Simulation summary

The (001) face of Ti2Ag [I4/mmm, tetragonal] (17.8 Å film) was studied in PBE, where its surface energy equals 2.96 J/m².
Within PBE, the (11-20) face of CaBe2CS [P3m1, trigonal] (3.4 Å film) is found to have a surface energy of 0.53 J/m².
The (100) face of TaNiAl2 [I-4m2, tetragonal] (5.7 Å film) was studied in LDA (remark: doubtful: it includes the strain energy of another functional's geometry), where its surface energy equals 2.38 J/m².
Within PET-OMat-S (machine-learned potential), the (110) face of tetragonal LaC2 (11.2 Å film) is found to have a surface energy of 0.50 J/m².
The (11-20) surface of MnCoGe [P63/mmc] (6.0 Å film) was studied in MACE-MPA-0 (machine-learned potential), where its surface energy equals 1.52 J/m².
The (001) face of Ni2Cu5 [C2/m, monoclinic] (14.9 Å film) was studied in WC (remark: doubtful: it includes the strain energy of another functional's geometry), where its surface energy equals 2.18 J/m².
Within PBE+D3(BJ), the (0001) face of In3Sr [P6_3/mmc, hexagonal] (5.0 Å film) (remark: doubtful: it includes the strain energy of another functional's geometry) is found to have a surface energy of 0.70 J/m².
The (100) surface of rutile VO2 [P42/mnm] (11.3 Å film) was studied in PBE, where its surface energy equals 0.59 J/m².
The (110) face of Pt3NiS4 [Pmmm, orthorhombic] (14.9 Å film) was studied in SevenNet-0 (machine-learned potential), where its surface energy equals 0.44 J/m².
The (100) surface of GeSc2SeTe3 [Imm2] (14.3 Å film) was studied in PBEsol, where its surface energy equals 0.29 J/m².
The (11-20) surface of InGaSb2 [P3m1] (4.5 Å film) was studied in PBEsol, where its surface energy equals 0.38 J/m².
The (001) surface of CoSbS [P213] (8.8 Å film) was studied in PBE, where its surface energy equals 0.81 J/m².
The (001) face of fcc Ni (3.5 Å film) was studied in LDA, where its surface energy equals 2.90 J/m². As measured, Ni (Fm-3m) has a mean surface energy of 2.28 J/m².
The (11-20) face of Al2NP [R3m, rhombohedral] (5.2 Å film) was studied in PET-OMat-S+D3(BJ) (machine-learned potential), where its surface energy equals 1.08 J/m².
The (11-20) face of SnSeTe [P3m1, trigonal] (10.3 Å film) was studied in PBEsol, where its surface energy equals 0.38 J/m².
The (010) face of ordered NbW0.5Mo1.5 [Cmm2, orthorhombic] (4.5 Å film) was studied in PBEsol, where its surface energy equals 2.90 J/m².
The (100) surface of YSc5N6 [C2/m] (6.9 Å film) was studied in PBE, where its surface energy equals 1.33 J/m².
Within PBEsol, the (110) face of ordered Ge0.5Si0.5O2 [I4_1md, tetragonal] (8.6 Å film) is found to have a surface energy of 1.10 J/m².
Within PBEsol+D3(BJ), the (110) face of cubic AlP (11.6 Å film) (remark: doubtful: it includes the strain energy of another functional's geometry) is found to have a surface energy of 1.28 J/m².
The (11-20) face of wurtzite AgBr (17.4 Å film) was studied in r2SCAN (remark: doubtful: it includes the strain energy of another functional's geometry), where its surface energy equals 0.09 J/m².
The (100) face of TiW2 [C2/m, monoclinic] (7.8 Å film) was studied in EAM (force field), where its surface energy equals 2.24 J/m².
The (11-20) face of ordered In0.5Ga0.5P [P3m1, trigonal] (6.0 Å film) was studied in LAK (remark: doubtful: it includes the strain energy of another functional's geometry), where its surface energy equals 0.72 J/m².
Within r2SCAN, the (110) face of Nb2Cr2CN [P4mm, tetragonal] (6.4 Å film) (remark: doubtful) is found to have a surface energy of 2.07 J/m².
The (110) surface of CsK3 [P4/mmm] (7.6 Å film) was studied in LDA, where its surface energy equals 0.21 J/m².
Within PBEsol, the (001) face of α-cristobalite SiO2 (7.1 Å film) is found to have a surface energy of 2.30 J/m². As measured, SiO2 (amorphous) has a mean surface energy of 0.259 J/m² (296 K, heat of solution).
Within vdW-DF, the (100) face of Ag2CuSn [Pmn2_1, orthorhombic] (9.2 Å film) (remark: doubtful: it includes the strain energy of another functional's geometry) is found to have a surface energy of 0.49 J/m².
Within EAM (force field), the (0001) surface of hcp Co [P63/mmc] (15.9 Å film) is found to have a surface energy of 2.31 J/m². Experimentally, Co (β (HCP), P63/mmc) has a mean surface energy of 2.1 J/m².
Within PBE, the (110) face of YVSi2 [Pmc2_1, orthorhombic] (9.2 Å film) is found to have a surface energy of 1.06 J/m².
Within PW91, the (010) surface of In6P3Sb2As [Cm] (6.5 Å film) (remark: doubtful: it includes the strain energy of another functional's geometry) is found to have a surface energy of 0.47 J/m².
The (110) face of Cs2MoTlF6 [Fm-3m, cubic] (6.8 Å film) was studied in r2SCAN, where its surface energy equals 0.20 J/m².
The (11-20) face of KYF4 [R-3m, rhombohedral] (4.0 Å film) was studied in rev-vdW-DF2 (remark: doubtful: it includes the strain energy of another functional's geometry), where its surface energy equals 0.39 J/m².
The (100) surface of Ga2AlP3 [I-4m2] (7.7 Å film) was studied in RPBE (remark: doubtful: it includes the strain energy of another functional's geometry), where its surface energy equals 0.67 J/m².